monoclinic hafnium oxide (space group P2$_{1}$/c, No. 14), substitutional Ti on the Hf site neighboring substitutional S on the O site, charge -2, spin 1, on the O site with 3 Hf at a mean 2.08 Å, about C1 symmetry, nucleus: O with 3 Hf at 2.10 to 2.15 Å and 1 Ti at 2.22 Å, 2.22 Å from the atom with the most spin; DD-PBE0 on HSE06 geometries (remark: the sign means little, as η is near 1); oxygen-17 quadrupole coupling constant (QCC): 0.80 MHz
amorphous SiO$_{2}$ with 4.1×10¹⁴ OH/cm², reaction O-H* + O-GeH3* → (O)2GeH2* + H2 (later ligand exchange; following O-H* + Ge2H6 → O-GeH3* + GeH4; the grafted Ge is bonded to one O of the surface; GeH3 = germyl), 1.45 nm² cell; ωB97M-V//r2SCAN+rVV10 (remark: not checked against measurements; may be largely strain; one patch of a glass that a learned potential made); reaction energy including product desorption: 0.54 eV; surface reaction energy excluding product desorption: 0.45 eV; energy required to desorb the gaseous product: 0.08 eV